Calculated properties

DD-PBE0 on HSE06 geometries run on A-La2O3, substitutional Ge impurity at the La site paired with an O vacancy, charge 0, spin 1/2, on the O site with 4 La at a mean 2.39 Å, about Cs symmetry, nucleus: O with 1 Ge at 1.91 Å and 3 La at 2.49 to 2.64 Å, 1.91 Å from the atom with the most spin, mean of 2 alike (remark: this charge is never the stable one) finished: Fermi contact hyperfine coupling a_iso of ¹⁷O = -4.12 MHz, ¹⁷O anisotropic HFCC A_aniso (A∥ = A_iso + 2A_aniso) = -8.03 MHz, ¹⁷O nuclear quadrupole coupling e²Qq/h = -3.71 MHz, net unpaired spin inside the atomic Voronoi polyhedron = 0.049 electrons
DFT (r2SCAN) run on cubic Y2O3 (Ia-3), F on O's site next to F on O's site, charge 0, atom: F with 4 Y at 2.32 to 2.46 Å, 1 F at 2.48 Å and 4 O at 2.58 to 2.71 Å, part of the defect finished: net Bader charge on F in the ground state = -0.86 e
HISS run on interstitial Ga near a-SiO2 on a-InGaZnO4, model 2, depth of 2.3 Å in amorphous SiO2 from interface 2, 5 O neighbor(s) in charge state +3, 1 O neighbor(s) in charge state +1 (remark: one site in one model; not converged with the cell's size; an unsure charge correction; its depth differs with its charge; the same calculation in HSE06 missed its lab check) finished: Fermi level above the amorphous InGaZnO4 VBM at which charge states +3 and +1 have equal formation energy = 3.38 eV
r2SCAN with half a core hole run on amorphous gallium zinc oxide with an atomic Ga:Zn ratio of 2:1, O atom (neighbours Ga at 1.86 Å (which has 4 O), Ga at 1.89 Å (4 O), Ga at 1.90 Å (4 O)), pristine structure from quench run 8, 1 eV line broadening, absolute energy scale set by the measured peak of ZnO (remark: not checked against measurements; a learned potential made the glass) finished: O K-edge absorption cross section at the 1st of 3 peaks = 0.79 Mb, maximum cross-section σ_max of O K-edge absorption peak 2 of 3 = 1.78 Mb, O K-edge absorption cross section at the 3rd of 3 peaks = 0.49 Mb
optB88-vdW//rev-vdW-DF2 run on adsorbed AlH(CH3)2 on an Al3Sc(111) surface terminated by aluminum and scandium and already carrying 2.5 acetylacetonate ligands per square nanometer, 2.03 nm² cell, acac: acetylacetonate (remark: the same calculation in rev-vdW-DF2 missed its lab check on clean surfaces; an adsorbed state may be short-lived; the clean surface's cell may differ in width) finished: coverage-induced change in adsorption energy from the clean surface (positive if weaker) = 0.15 eV
HSE06 on r2SCAN geometries run on BeTe (F-43m), [111] tensile deformation with full transverse and shear relaxation (remark: the same calculation in r2SCAN missed its lab check) finished: ideal tensile strength estimated at the r2SCAN peak strain = 10.3 GPa
HISS run on 4H-SiC (P63mc), Al on Si's site next to a vacancy of C, on the hexagonal site of C and the quasi-cubic site of Si, net spin 0 μB at charge +1 and 1 μB at charge 0, in a metastable form at charge +1 (remark: from an extrapolated curve; such barriers missed their lab check, and real ones can be far lower) finished: classical electron-capture energy barrier from the crossing of the configuration-coordinate curves, initial charge +1 = 0.56 eV
PBEsol on rescaled r2SCAN geometries run on ZrSi2 (Cmcm), C bound to the Zr vacancy, C neighbouring 3 Si and 1 Zr, vacancy creation included, C from CH4 precursor giving off H2, Zr removed to its elemental phase (remark: not checked against measurements) finished: energy of solution ΔE_sol (ZPE not included) = 6.66 eV, solution energy E_sol with r²SCAN ZPE = 6.13 eV
DFT (r2SCAN) run on heavily doped InSb (F-43m) with 1.56% substitution of Sb by Te ([Te] = 2.3×10²⁰ cm⁻³), periodically repeated neutral impurity, at the pure host's r2SCAN+rVV10 lattice constants, SOC not included (remark: the same calculation in HSE06 missed its lab check; the sampled k-points may miss some valleys) finished: absorption-edge upshift ΔE (undoped host + jellium, same electron concentration n) = 0.886 eV, conductivity effective mass of the undoped host with an equal electron concentration in jellium = 0.160 mₑ, unscreened plasma frequency of the undoped host with the same number of electrons in a jellium background = 1.39 eV
DFT (PBEsol) run on BAs (F-43m), (111)[11-2] shear at a constant hydrostatic pressure of 4 GPa, other stress components relaxed, stress and strain relative to the hydrostatic state finished: true shear stress τ at γ = 21% = 15.5 GPa, true shear stress τ at γ = 24.5% = 16.5 GPa, true shear stress τ at γ = 28% = 17.1 GPa, true shear stress τ at γ = 31.5% = 17.6 GPa, true shear stress τ at γ = 35% = 18.0 GPa, true shear stress τ at γ = 38.5% = 18.3 GPa
harmonic transition-state theory on RPBE//rev-vdW-DF2 run on bond scission of adsorbed AlH2Br that gives AlH2* and Br* on tungsten (110) finished: log10 of the rate constant of the forward reaction in s⁻¹ at 200 °C = 4.7, log10 of the rate constant of the forward reaction in s⁻¹ at 300 °C = 6.1, log10 of the rate constant of the forward reaction in s⁻¹ at 400 °C = 7.1, log10 of the reverse rate constant in s⁻¹ at 300 °C, per site at unit coverages = 7.1, log₁₀ of the surface reaction probability per collision from the gas phase at 300 °C = 0.0
DFT (r2SCAN) run on Si_Ir in a-Ir45Ta55, average over sites (remark: a learned potential made the glass) finished: Bader partial charge of silicon = -0.07 e, V_Bader(Si) = 14.0 Å3, Si magnetic moment = 0 μB, shortest Si–X distance (X = any atom) = 2.46 Å
RPBE on r2SCAN+rVV10 geometries run on isolated Y atom on defective free-standing ML InSe (one V_Se, upper face) (remark: not checked against measurements; may not be converged; a trap on the path costs more to leave; from below, a trap on the path costs more to leave) finished: through-sheet diffusion barrier from above, starting at the landing site = 1.01 eV, penetration barrier from below, relative to the landing site = 0.83 eV
a mean-field microkinetic model on r2SCAN+rVV10//rev-vdW-DF2 (worse than guessing on published processes) run on thermal ALD, NiCp(NO)/O2/NH3, Ni on Ni(111), doses: 10 Pa for 2 s then 100 Pa for 10 s then 100 Pa for 10 s, with 5 s purges (remark: this model missed its lab check; the model has no sink for the precursor's carbon, so any that stays limits growth; no sign that the precursor is stable; saturation is unsure, as dense layers rebuild the surface) finished: ALD window upper limit (scan range 50–400 °C) = 400 °C
PBEsol ΔSCF on HSE06 geometries run on GaN capped with SiO2 on its polar surfaces, O atom (bonded to 2 Si at 1.72 to 1.80 Å and 1 Ga at 1.96 Å; 0.8 Å from the defect's centre; 1.4 Å into the amorphous SiO2 from the interface at the N face (000-1) of GaN) at an O vacancy (charge +2; 1.7 Å into the amorphous SiO2 from the interface at the N face (000-1) of GaN) in a stack (remark: atoms' shifts narrowly missed their lab check; one small model of the interface; atoms move off their sites) finished: XPS binding-energy shift of O 1s from the same atom's defect-free value = 3.56 eV, initial-state part of the defect-induced O 1s BE shift (same atom, with vs. without the defect) = 3.73 eV, contribution of final-state screening to the oxygen 1s XPS shift compared with the same atom without the defect = -0.17 eV
DFT (r2SCAN) run on 2H-WSe2, substitutional Re impurity at the W site paired with H in an interstitial position, 2H polytype, at the measured lattice, charge 0, C2v symmetry, local vibrational mode: the 2nd highest of 3 finished: proportion of the vibrational mode's kinetic energy localised on the hydrogen of the defect = 0.99, angle of the mode eigenvector to the crystallographic c axis at the defect's hydrogen atom = 90 degrees
r2SCAN+rVV10 run on bare monoclinic-phase ZrO2(-111), reaction SiH3(NiPr2) → SiH3* + NiPr2* (dissociative adsorption), periodic cell with a 1.33 nm² cross section (remark: charges from the smooth valence density) finished: Bader atomic charge on the reacting Zr centre at the saddle point = 2.65 e, Bader atomic charge on the reacting O centre at the saddle point = -1.51 e, Bader atomic charge on the reacting Si centre at the saddle point = 2.78 e, Bader atomic charge on the reacting N centre at the saddle point = -1.22 e
DFT (PBEsol) run on NiAl (Pm-3m), kink in a ledge lying along [1-11] on the (110) surface plane, unreconstructed (10 7 -2) vicinal slab, 11.6 Å between kinks, 8.5 Å terraces, kink with a surplus of 0.5 Al atoms relative to the crystal and its terraces, 13-fold coordinated Ni (neighbours within 2.98 Å) finished: displacement Δz from the ideal bulk site along the outward normal of the vicinal surface = -0.01 Å, mean bond-length relaxation (d − d_bulk)/d_bulk = 0.1 %, centre of the occupied d band (ε_d − E_F) = -2.33 eV
hybrid DFT (HSE06) run on hafnon (HfSiO4), antisite Si on the Hf sublattice paired with antisite Si on the Hf sublattice, charge +1, spin 1/2, about C1 symmetry, nucleus: Hf with 8 O at 2.07 to 2.30 Å, 4.23 Å from the atom with the most spin (remark: the isotropic part lacks core polarization) finished: ¹⁷⁷Hf principal hyperfine coupling constant (smallest in magnitude) = -1.02 MHz, ¹⁷⁷Hf principal hyperfine coupling constant (middle by magnitude) = -1.36 MHz, largest-magnitude principal value of the ¹⁷⁷Hf hyperfine tensor = -1.45 MHz
B2GP-PLYP-D3(BJ)//ωB97X-D3(BJ) run on gas-phase dissociative electron attachment e⁻ + Y(OH)(OEt)2 → Y(OH)(OEt) + OEt⁻ (remark: not checked against measurements) finished: minimum energy thermochemically required for the reaction at 0 K = 3.13 eV
r2SCAN+rVV10 run on Ge(111):H (1 H per top Ge), etch step (*Ge)GeF3 → *GeF + GeF2(g) (GeF2 leaving), periodic slab with a lateral area of 1.25 nm² finished: zero-point energy change from initial to transition state = -0.03 eV, zero-point energy correction to ΔE_rxn, products separated = -0.05 eV
r2SCAN molecular dynamics run on Si(111), with one H on each top Si atom, then modified (H replaced by I: 0.9 per nm²), recoil ejection of SiI from the surface, kick along the outward normal to the group SiI as a whole, which has 3 Si-Si bonds to the surface and whose Si lies 2.49 Å below the highest atom, 1.15 nm² cell at 0 K (remark: this method missed its lab check on differences between elements' cohesive energies; a weaker kick already tears the group apart; the threshold for a recoil of one of its atoms alone could be quite different) finished: threshold energy for recoil ejection = 30.0 eV, ratio of threshold recoil energy to frozen-atom removal energy = 4.74
harmonic transition-state theory on rev-vdW-DF2 run on HCHO* → HCO* + H* on Mo(110) precovered with 3.6 PF3/nm², simulation cell of 1.12 nm² in the surface plane (remark: this method missed its lab check on clean surfaces' barriers) finished: log10 of the rate constant of the forward reaction in s⁻¹ at 200 °C = 9.9, log10 of the rate constant of the forward reaction in s⁻¹ at 300 °C = 10.5, log10 of the rate constant of the forward reaction in s⁻¹ at 400 °C = 10.9, log10 of the reverse rate constant in s⁻¹ at 300 °C, per site at unit coverages = 5.9
DFT (r2SCAN) run on substitutional Cu on the Si site at the Si-terminated CoSi2(111)/Ru(0001) coincidence interface, area per solute 0.86 nm², surface cell ratio 7:13, relative rotation 5.2°, residual Ru strain 2% / 2% (remark: this method missed its lab check; an idealized interface, with no sites tried inside the Ru; the conductor would break within itself first) finished: solute-induced change in the work of separation per solute atom in the Rice-Wang model, solute on the Ru side after fracture (negative = embrittling) = 1.47 eV, solute-induced change in work of separation, with the solute on the Ru side after fracture = 0.28 J/m²
optB88-vdW on rev-vdW-DF2 geometries run on bare Ga2O3(010) in its β phase, ordered monolayer of the thiol C18H38S (R-SH → RS* + H*, R = octadecyl, H* on a surface anion) (remark: not checked against measurements; the uncoated surface has a lower, rebuilt form; a small difference, which magnifies errors; at one density or more, includes a rearrangement of the surface) finished: incremental reaction energy per added molecule (1.46 → 2.91 nm⁻², negative if exothermic) = -3.9 eV
one-shot HSE06 on r2SCAN+rVV10 orbitals and geometries run on free-standing wurtzite (P6_3mc) ZnO(10-10) slab with 6 cation layers, 2×1 cell, bare, 1 Ca_Zn per 34 Å² cell, dopants in the outermost cation layer (remark: not checked against measurements; the k-mesh can miss a band edge) finished: ionization potential (IP) at the face nearest the dopants = 4.97 eV, ionization energy at the surface far from the dopants = 7.01 eV, electron affinity of the surface near the dopants = 2.48 eV, electron affinity of the far surface = 4.52 eV, calculated electronic band gap (counting any surface states) = 2.49 eV
DFT (r2SCAN) run on Fd-3m Si_(1−x)Be_x with x = 1.56% (7.7×10²⁰ substitutional Be atoms per cm³), periodic dopants in charge state q = 0, undoped lattice parameters from r2SCAN, w/o SOC (remark: not checked against measurements) finished: ratio of doped to pristine band group velocity at the Fermi level, with supercell folding corrected for = 0.97, Bloch spectral weight of the unfolded band at the Fermi level E_F = 72 %, proportion of the band's wavefunction weight on Be sites at E = E_F = 7.8 %, projected weight of the undoped band on the atom to be replaced, at the Fermi surface = 1.6 %
DFT (r2SCAN) run on an O vacancy with added F near the interface of Al2O3 on GaN(0001), 1.1 Å into the amorphous Al2O3 from interface 2, the N face, (000-1), of GaN against Al2O3 (remark: one site in one model; the defect moves or rebonds away from this site; not checked against measurements) finished: fluorine binding energy relative to the interstitial 5.2 Å inside amorphous Al2O3, with the Fermi level at the middle of the GaN band gap (positive if bound) = 2.70 eV, energy gained by binding F, relative to interstitial F 5.2 Å into a-Al2O3, for E_F at the GaN conduction-band edge = 0.33 eV
r2SCAN+rVV10 run on Pt(MeCp)Me3 adsorbed on bare GaN(10-10), coverage 1.01 per nm², intact (remark: partly dissociated, with a bond stretched by over 18%; at best metastable, as a reacted form is lower in r2SCAN+rVV10) finished: surface deformation energy = 0.79 eV, adsorbate strain energy (distortion/interaction analysis) = 2.99 eV, interaction energy of the strained adsorbate and surface in the distortion/interaction analysis = -5.40 eV, change in nonlocal dispersion energy on adsorption = -0.82 eV
HSE06-D3(BJ)//r2SCAN+rVV10 run on β-Si3N4(0001) surface with 6.0 NH2 and 6.0 NH groups per nm², etch step (*N)2(*NH)Si(NH2) + HF(g) + H2O(g) → (*N)2SiF(NH2)···*NH2 + H2O(g) (HF adding across the Si-N back bond (to *NH), with H2O as the proton's relay), lateral cell area of 1.50 nm² (remark: r2SCAN+rVV10 missed its lab check on barriers; a lower path may exist) finished: intrinsic activation energy (relative to the adsorbed reactant) = 1.36 eV, E_TS relative to the separated reactants = -0.01 eV, reverse activation energy from an intermediate = 0.65 eV
PBEsol ΔSCF on r2SCAN+rVV10 geometries run on clean Pt(111), C atom (in C2H5Zn; bonded to 2 H, C and Zn) of the adsorbed product of the step ZnEt2 → ZnEt* + Et*, coverage 0.94 × 10¹⁴ cm⁻² (remark: not checked against measurements; the program warned about the relaxation's electronic state; the product may have lower forms) finished: core-level C 1s binding-energy shift (relative to C bonded to 2 H, C and Zn in gaseous ZnEt2, after adding the adsorbate-free surface's work function) = -0.93 eV
HSE06+D3(BJ) run on O dangling bond on an O with a single Al neighbor near the interface of amorphous Al2O3 on single-layer WSe2, 1.1 Å into the amorphous Al2O3 from interface 2, total charge 0, reaction: O-H → bare O + H on a nearby anion (remark: one path at one site in one model; not checked against measurements) finished: ΔE‡ (forward) = 1.01 eV, backward barrier = 0.15 eV, energy change of the reaction (products minus reactants) = 0.86 eV